Computed values

Crystal; Space group; System; Method; Remark; Result
α-cristobalite SiO₂(101) at a single-silanol coverage of 4.9 groups/nm²; -; etch step (*O)SiF2(CH3) + HF(g) → *OH + SiF3(CH3)(g) (HF breaking the last Si-O back bond), 1.63 nm² cell; HSE06-D3(BJ)//r2SCAN+rVV10; -; lowest unoccupied level of the slab (after the step, with any gaseous product gone, relative to vacuum) -1.44 eV
reaction Ru(CH3)Cp(CO)2* → Ru(CH2)Cp(CO)2* + H* on Ru(0001) precovered with 10.1 O per nm²; -; 1.59 nm² cell; harmonic transition-state theory on optB88-vdW//rev-vdW-DF2; "the same calculation in rev-vdW-DF2 missed its lab check on clean surfaces' barriers; may be too fast, as any rise to the separated fragments isn't counted"; "log10 of the forward rate constant in s⁻¹ (200 °C) 1.9; log10 of the forward rate constant in s⁻¹ (300 °C) 4.2; log10 of the forward rate constant in s⁻¹ (400 °C) 5.8"
Si monovacancy in the vicinity of the Si₀.₇₅Ge₀.₂₅(110)/SiO₂ interface with Si₀.₇₅Ge₀.₂₅ biaxially strained to the Si lattice parameter; -; 4.7 Å into the Si0.75Ge0.25 from interface 1, at a site bonded to 1 Ge + 3 Si; TASK; "one site in one model; shallow levels aren't counted"; "stable charge with the Fermi level at the VBM of Si0.75Ge0.25 0.00 e; stable charge with the Fermi level at the CBM of Si0.75Ge0.25 -2 e"
Nb/Ir(100) (single adatom); -; -; transition-state theory on r2SCAN+rVV10; "this method missed its lab check on barriers; the prefactor is assumed, and may be tenfold off"; "rate per path of exchange with a surface atom (25 °C) 2.3e-10 s⁻¹; rate per path of exchange with a surface atom (100 °C) 6.2e-06 s⁻¹; rate per path of exchange with a surface atom (250 °C) 0.71 s⁻¹; rate per path of exchange with a surface atom (400 °C) 450 s⁻¹"
amorphous Ga₂O₃ (a-Ga₂O₃); -; "O atom (bonded to 3 Ga; 2.70 Å from the defect) at interstitial H (charge +1; as a hydroxyl; nearest metals Ga at 2.4 Å, Ga at 2.5 Å, Ga at 2.5 Å, Ga at 2.6 Å and Ga at 3.0 Å)"; HSE06 on r2SCAN geometries; "such values missed their lab check; a learned potential made the glass"; quadrupole coupling C_Q of ¹⁷O 6.71 MHz
hexagonal GaN; -; defect pair of cadmium at the gallium position and aluminum at the gallium position (CdGa–AlGa), charge 0, spin 1/2, about Cs symmetry, nucleus: Ga with 4 N at 1.94 to 1.95 Å, 3.52 Å from the atom with the most spin; DD-PBE0 on HSE06 geometries; -; "quadrupole coupling eQVzz/h of ⁶⁹Ga -1.74 MHz; net spin on the atom (in its Voronoi cell) -0.002 electrons"
splitting of surface-bound SiH₂I₂ into surface-bound SiHI₂ and one hydrogen adatom on the Si termination of C54-TiSi₂(111) precovered with CH₃ at an areal density of 10.3 nm⁻²; -; 1.36 nm² cell; harmonic transition-state theory on optB88-vdW//rev-vdW-DF2; "the same calculation in rev-vdW-DF2 missed its lab check on clean surfaces' barriers; the layer has a lower arrangement that the search missed; the surface itself rearranges; counts from the reactant's rearranged layer; may include a further rebuilding of the surface; the barrier may be too low, as DFT didn't follow the whole path"; log10 of the reaction probability per collision from the gas (300 °C, if the layer doesn't block it) -12.3
alpha-Al2O3; R-3c; Cl on O's site next to Zn on Al's site, charge +1, spin 1/2, about C1 symmetry, nucleus: Zn with 3 O at 1.84 to 1.90 Å and 1 Cl at 2.41 Å, part of the defect, 2.77 Å from the atom with the most spin; r2SCAN on HSE06 geometries; the isotropic part lacks core polarization; "isotropic ⁶⁷Zn hyperfine coupling a -2.92 MHz; axial ⁶⁷Zn hyperfine coupling b (A∥ = a + 2b) 0.85 MHz"